Simulation summary

Q: What does mBEEF give for the (110) surface of tetragonal Ir5Ru (P4/mmm) (film thickness 5.7 Å) (remark: doubtful)?
A: The N(E) within ~0.2 eV of EF is 1.232 states/eV per atom.